First-principles data

Task: estimate the GGA-PBEsol result for In2Ga2NAs3 (space group P3m1, #156).
Answer: volume 22.4 A^3/atom

Q: What does r²SCAN give for the silver gallium telluride AgGaTe2 (space group I-42d, #122) (under +2.4% shear between [100] and [001])?
A: The strain energy is 1.337 meV/atom and the shearing stress is 0.586 GPa.

Q: What does GGA-PBEsol give for Au2Ni4In2BC (space group I4/mmm, #139)?
A: The formation energy from the elements is 0.13 eV per atom.

Task: estimate the HSE result for Cu2MnGeS4 (space group I-4).
Answer: electron effective mass m* 0.28 m_0

Q: What does MACE-MPA-0 (machine-learned potential) give for GaAl3P3Sb (space group P3m1, #156)?
A: The lowest q = 0 optical phonon frequency ν_opt (minus sign if imaginary) is 57.00 cm^-1.

Task: estimate the SG4 result for the zinc molybdenum oxide ZnMoO4 (space group I4_1/a, #88).
Answer: electron effective mass m* 1.01 m_0

Q: What does rVV10 give for Hf2TaVS4Se4 (space group C2/m)?
A: The K0 is 37 GPa.

Task: estimate the DFT-LDA result for SiGe (space group P-4m2) (+1% uniaxial strain along [100]).
Answer: strain energy 0.939 meV/atom and σ (uniaxial, tension positive) 1.447 GPa

Task: estimate the PET-OMat-S (machine-learned potential) result for the calcium zinc telluride CaZnTe2 (space group P-31m, #162).
Answer: formation energy from the elements -0.81 eV per atom

Q: What does optB88-vdW give for chalcopyrite ZnSiSb2 ((100) biaxial strain, ε∥ = +1%, ε⊥ = 0) (remark: doubtful: the gap is so narrow that the bands may be crossed or inverted)?
A: The computed E_gap is 0.10 eV.

Task: estimate the GGA-PBEsol result for the indium rhodium nickel carbide InRh2NiC (space group P4/mmm, #123).
Answer: volume 12.7 A^3/atom

Task: estimate the DD-r2SCANH result for the lithium tantalum ruthenium silicide LiTaRuSi (space group F-43m, #216).
Answer: computed direct band gap 2.081 eV

Q: What does BEEF-vdW give for GeAlSbSe (space group P3m1, #156)?
A: The K0 is 18 GPa.

Task: estimate the r2SCAN+rVV10 result for Cd2Hg2SSe3 (space group Pm, #6).
Answer: formation energy from the elements -0.47 eV per atom

Task: estimate the PET-OMat-S (machine-learned potential) result for Ba2HfZrO6 (space group P4/mmm) (-0.8% biaxial strain in the (001) plane).
Answer: strain energy 2.055 meV/atom and mean biaxial stress (tension positive) -2.787 GPa

Q: What does DFT-LDA give for the sodium ruthenium iodide Na2RuI6 (space group R-3, #148)?
A: The magnetic moment per atom is 0.20 μB/atom.